Calculated properties

At the HSE06 level, Cd4SSeTe2 (space group #121) shows a computed direct gap Eg,dir of 1.442 eV and a median ħω of optical transitions of 5.501 eV.